Computed values

Crystal, Symmetry, Functional, Result
Zr6AgBi2, "P-62m, #189", GGA-PBEsol, density 8.84 g/cm³; states at Fermi level 0.83 per eV per atom
Fe3Al2Ge3, "P-1, #2", r²SCAN, volume 13 Å³/atom
BaTl6Bi, "Fm-3m, #225", r2SCAN+rVV10, share of sunlight that a flat surface absorbs 25 %; plasmonic quality −ε1/ε2 at 532 nm 0.90; reflectance at 532 nm 71 %; transmittance of daylight through a film 10 nm thick 20 %; contrast of the reflectance between polarisations at 532 nm 0 points
half-Heusler YPdSb, -, r²SCAN, volume 24 Å³/atom